LaAg$_4$Ga$_8$ (space group I4/mmm, no. 139) was studied in DFT (r2SCAN), where its lightness in the CIE L*a*b* color space equals 87, its a* equals 1, its color parameter b* equals 2 and its CIELAB chroma C* equals 2.

Within DFT (r2SCAN), VRh6Ir2 (space group C2/m) is found to have a lightness in the CIE L*a*b* color space of 89, an a* of 0.00, a color parameter b* of 1 and a CIELAB chroma C* of 1.

Within DFT (r2SCAN), ScTi$_3$N$_4$ (space group Cmmm, no. 65) is found to have a lightness in the CIE L*a*b* color space of 72, an a* of 21, a color parameter b* of 48 and a CIELAB chroma C* of 52.

La$_2$IrAu (space group P2$_1$/m, no. 11) was studied in DFT (r2SCAN), where its lightness in the CIE L*a*b* color space equals 74, its a* equals 0.00, its color parameter b* equals -3 and its CIELAB chroma C* equals 3.